Al1 Ir1 (No. 221), random substitution of aluminum by magnesium, 11.8 per 100 lattice sites, or 24% of the Al sites; PBEsol; typical distance from Mg to the nearest Mg: 2.97 Å; typical distance from Mg to the nearest Al: 2.98 Å; typical distance from Mg to the nearest Ir: 2.61 Å; typical distance from Al to the nearest Al: 3.00 Å; typical distance from Al to the nearest Ir: 2.55 Å; typical distance from Ir to the nearest Ir: 2.95 Å